Calculated properties

## isolated Mn adatom at the A-type step (square microfacet) of Re(0001)
RPBE results
remark: the same calculation in r2SCAN+rVV10 missed its lab check on metal adatoms; functionals disagree on its spin
adatom adsorption energy at the lower step edge, referenced to the isolated atom (negative if bound): -3.625 eV

## Ru₂Al₃ (space group No. 139), vacancy-mediated cobalt diffusion, Ru-site substitutional–vacancy pair, vacancy also on the Ru site
RPBE on r2SCAN geometries results
remark: not checked against measurements; an upper bound; activation energies built on it missed their lab check
migration energy in the (001) plane: 2.96 eV
upper-bound activation energy for migration in three dimensions: 5.56 eV
highest saddle-point energy for solute jumps, relative to the most stable solute–vacancy pair: 2.61 eV

## Rh in place of one Si atom 4.5 Å below the Si-terminated hexagonal MoSi2(10-11) surface
BEEF-vdW on rescaled rev-vdW-DF2 geometries results
remark: the same calculation in rev-vdW-DF2 missed its lab check on pure metals
energy to replace one silicon atom with rhodium using the elemental solids as reservoirs: 1.47 eV

## gas-phase dissociation PdCl2(tmeda)⁺ → PdCl2 + tmeda⁺, tmeda: tetramethylethylenediamine
ωB97M-V//ωB97X-D3(BJ) results
remark: not checked against measurements
ΔE_diss(0 K): 2.22 eV

## gaseous NbI4, name: niobium tetraiodide
binary-encounter-Bethe (BEB) theory on G0W0 levels//ωB97X-D3(BJ) results
remark: not checked against measurements
⟨σ_ion v⟩ for Maxwellian electrons at kT_e = 2 eV: 1.7e-15 m³/s
⟨σ_ion v⟩ for Maxwellian electrons at kT_e = 3 eV: 1.1e-14 m³/s
⟨σ_ion v⟩ for Maxwellian electrons at kT_e = 5 eV: 6.1e-14 m³/s
⟨σ_ion v⟩ for Maxwellian electrons at kT_e = 10 eV: 2.5e-13 m³/s

## the reaction Al(N(CH3)2)(iPr-amd)* → Al(iPr-amd)* + N(CH3)2* on Al/Cu-terminated η2-CuAl(001) (axes b < c < a), iPr-amd: N,N'-diisopropylacetamidinate
harmonic transition-state theory on RPBE//rev-vdW-DF2 results
log10(k_1/s⁻¹), forward step, T = 200 °C: 5.5
log10(k_1/s⁻¹), forward step, T = 300 °C: 7.0
log10(k_1/s⁻¹), forward step, T = 400 °C: 8.1
log10 of the reverse rate constant in s⁻¹ at 300 °C, per site at unit coverages: 12.5

## diffusion of the interstitial O along the coincidence interface of tetragonal MoSi2(110) with Si-terminated 3C-SiC(111), 4:9 surface unit cells, twist angle 0.1°, in-plane strain in SiC of -2% and -2.3%
r²SCAN results
remark: this method missed its lab check; an idealized interface
defect segregation energy with respect to bulk MoSi₂ (negative = bound): -4.56 eV

## a-InGaZnO (In:Ga:Zn = 1:4:1), O atom (bonded to 1 In and 2 Ga at 1.84 to 2.11 Å), quenched structure 3, no defects
HSE06 on r2SCAN geometries results
remark: such values missed their lab check; a learned potential made the glass
¹⁷O C_Q: 6.08 MHz

## reaction Al(CH3CH(CH2)CH3)3* → Al(CH3CH(CH2)CH3)2* + CH3CH(CH2)CH3* on Al/Sc-terminated Al3Sc(111) precovered with 2.0 (MeCp) per nm², in-plane cell area 2.03 nm²
optB88-vdW//rev-vdW-DF2 results
remark: the same calculation in rev-vdW-DF2 missed its lab check on clean surfaces' barriers; the surface itself rearranges
activation barrier relative to the adsorbed reactant: 0.38 eV

## conversion of adsorbed C₆H₆ to adsorbed CHCHCHCHCHCH on Pt(111)
harmonic transition-state theory on RPBE//rev-vdW-DF2 results
log10(k_1/s⁻¹), forward step, T = 200 °C: -5.9
log10(k_1/s⁻¹), forward step, T = 300 °C: -2.5
log10(k_1/s⁻¹), forward step, T = 400 °C: -0.1
log10 k_b(300 °C) in s⁻¹, backward reaction: 6.0
log10 of the reactive sticking coefficient at 300 °C: -18.7

## bare AlN(10-10), B atom (in BF2; bonded to 2 F, and to N of the surface) of reacted BF3 (split into BF2 (on Al and N) and F (on Al)), coverage 1.08 per nm²
r2SCAN+rVV10 results
remark: other products may be lower
shortest B–F bond: 1.30 Å
largest bond length d(B–F): 1.44 Å
bond length between adsorbate B and surface N: 1.40 Å
Δz above the uppermost heavy atom of the adsorbate-free surface: 1.4 Å

## a-InGaZnO (In:Ga:Zn = 1:1:2), Ga atom (bonded to 4 O; 3.24 Å from the defect) at an O vacancy holding two H (charge 0; as two H on metals; the missing O was bonded to 1 Ga and 2 Zn; nearest metals Ga at 1.9 Å, Zn at 1.9 Å, Zn at 2.1 Å, Zn at 3.1 Å and Ga at 3.3 Å)
r²SCAN results
remark: not checked against measurements; a learned potential made the glass; with the core hole its sign may differ
initial-state contribution to the Ga 1s binding energy shift from the average over Ga atoms in the defect-free film: 0.04 eV
initial-state chemical shift of the Ga 1s XPS binding energy from the same atom's defect-free value: 0.04 eV